Calculated properties

## Ti at the Ru(0001)/TiN(001) coincidence interface, one solute atom per 1.01 nm², matched at 16:11 surface cells, rotated by 4.3°, TiN strained by 3.1% and -0.2%
GGA-PBEsol results
remark: the same calculation in r2SCAN missed its lab check; an idealized interface, with no sites tried inside the TiN
effect of solute on work of separation, per solute atom, Rice-Wang (positive = cohesion-enhancing, negative = embrittling), TiN-side fracture surface carrying the solute: 3.72 eV

## RhAl (CsCl prototype), Σ5 (310)[001] symmetric tilt GB, Si on Al site, one solute atom per 0.84 nm²
GGA-PBEsol results
remark: not checked against measurements
Rice-Wang embrittlement energy per solute atom, signed negative for embrittlers and positive for cohesion enhancers, solute at its lowest-energy site on either fracture surface: -0.37 eV

## Co at the Σ3 (111)[1-10] symmetric tilt grain boundary in bcc Nb, one solute atom per 0.76 nm²
GGA-PBEsol results
remark: only its sign in r2SCAN was checked against measurements; a lower structure of the clean boundary exists
ΔW_sep per solute atom (Rice-Wang), as-cleaved solute site, negative for embrittlement: 0.66 eV

## RuAl (CsCl prototype), Σ5 (310)[001] symmetric tilt GB, Mn on Al site, one solute atom per 0.84 nm²
RPBE results
remark: not checked against measurements; the host has moments that may be an artifact
ΔW_sep per solute atom (Rice-Wang), as-cleaved solute site, negative for embrittlement: 0.25 eV

## Rh (fcc) sigma-7 (321)[-111] symmetric tilt grain boundary with Mn solute, one solute atom per 0.81 nm²
RPBE results
remark: only its sign in r2SCAN was checked against measurements
Rice-Wang embrittlement energy per solute atom, signed negative for embrittlers and positive for cohesion enhancers, solute at its lowest-energy site on either fracture surface: -0.26 eV

## Co at the coincidence-lattice interface of Ru(0001) on Ti(0001), one solute atom per 1.01 nm², matched at 16:13 surface cells, rotated by 13.9°, Ti strained by 2.2% and 2.2%
GGA-PBEsol results
remark: the same calculation in r2SCAN missed its lab check; an idealized interface, with no sites tried inside the Ti; the conductor would break within itself first
change in Griffith work of interfacial separation per solute atom (Rice-Wang, negative if embrittling), solute on the ruthenium fracture surface: 0.38 eV

## Si at the [001] Σ13 (320) symmetric tilt grain boundary in fcc Cu, one solute atom per 0.69 nm²
RPBE results
remark: only its sign in r2SCAN was checked against measurements
ΔW_sep per solute atom (Rice-Wang), as-cleaved solute site, negative for embrittlement: 0.12 eV

## In at the coincidence interface of Cu(111) with N-terminated TiN(111), one solute atom per 0.66 nm², matched at 4:3 surface cells, rotated by 30°, TiN strained by -2.4% and -2.4%
GGA-PBEsol results
remark: the same calculation in r2SCAN missed its lab check; an idealized interface, with no sites tried inside the TiN
change in Griffith work of interfacial separation per solute atom (Rice-Wang, negative if embrittling), solute on the copper fracture surface: -1.16 eV

## Ti at the Σ3 (111)[1-10] symmetric tilt grain boundary of bcc W, one solute atom per 0.70 nm²
RPBE results
remark: only its sign in r2SCAN was checked against measurements
Rice-Wang embrittlement energy per solute atom, signed negative for embrittlers and positive for cohesion enhancers, solute at its lowest-energy site on either fracture surface: -0.51 eV

## substitutional P on the Al site at the Al3Sc(111)/Ru(0001) coincidence interface, one solute atom per 0.87 nm², matched at 3:13 surface cells, rotated by 16.1°, Ru strained by 2.7% and 2.7%
r²SCAN results
remark: this method missed its lab check; an idealized interface, with no sites tried inside the Ru; the conductor would break within itself first
change in Griffith work of interfacial separation per solute atom (Rice-Wang, negative if embrittling), solute on the ruthenium fracture surface: -0.71 eV
change in work of separation per unit area (solute on the Ru fracture surface): -0.13 J m-2

## B atom at the [1-100]-axis symmetric tilt grain boundary on the (11-21) plane of hcp Ru, one solute atom per 0.84 nm²
RPBE results
remark: only its sign in r2SCAN was checked against measurements
ΔW_sep per solute atom (Rice-Wang), as-cleaved solute site, negative for embrittlement: -1.08 eV

## Cl substituting for Si at the coincidence interface of B20 CoSi(001) with bcc Ta(110), one solute atom per 1.15 nm², matched at 6:15 surface cells, rotated by 1°, Ta strained by 2.7% and -3.2%
GGA-PBEsol results
remark: the same calculation in r2SCAN missed its lab check; an idealized interface, with no sites tried inside the Ta; the interface was relaxed in a higher electronic state; the conductor would break within itself first
change in Griffith work of interfacial separation per solute atom (Rice-Wang, negative if embrittling), solute on the tantalum fracture surface: -2.59 eV

## Ru segregant at the O-terminated Cu(111)/SiO2(0001) coincidence interface (SiO2 as α-quartz), one solute atom per 0.66 nm², matched at 4:1 surface cells, rotated by 0°, SiO2 strained by 2.8% and 2.8%
r²SCAN results
remark: this method missed its lab check; an idealized interface, with no sites tried inside the SiO2; the conductor would break within itself first; the bare oxygen-rich face may have a lower form
change in Griffith work of interfacial separation per solute atom (Rice-Wang, negative if embrittling), solute on the copper fracture surface: -0.33 eV
change in work of separation per unit area (solute on the Cu fracture surface): -0.08 J m-2

## Mn segregant at the Ti-terminated Rh(111)/TiN(111) coincidence interface, one solute atom per 1.00 nm², matched at 16:13 surface cells, rotated by 13.9°, TiN strained by -0.4% and -0.4%
RPBE results
remark: the same calculation in r2SCAN missed its lab check; an idealized interface, with no sites tried inside the TiN; the conductor would break within itself first
effect of solute on work of separation, per solute atom, Rice-Wang (positive = cohesion-enhancing, negative = embrittling), TiN-side fracture surface carrying the solute: 1.18 eV

## interstitial N at the Σ9 (221)[1-10] symmetric tilt grain boundary in CsCl-type NiAl, one solute atom per 0.74 nm²
GGA-PBEsol results
remark: not checked against measurements; the cut leaves faces that lie above the crystal's plain ones
Rice-Wang embrittlement energy per solute atom, signed negative for embrittlers and positive for cohesion enhancers, solute at its lowest-energy site on either fracture surface: -0.73 eV

## Si substituting for Sc at the coincidence interface of Al3Sc(111) with Ti(0001), one solute atom per 0.87 nm², matched at 1:4 surface cells, rotated by 0°, Ti strained by -1.6% and -1.6%
RPBE results
remark: the same calculation in r2SCAN missed its lab check; an idealized interface, with no sites tried inside the Ti; the conductor would break within itself first
effect of solute on work of separation, per solute atom, Rice-Wang (positive = cohesion-enhancing, negative = embrittling), Al3Sc-side fracture surface carrying the solute: 0.98 eV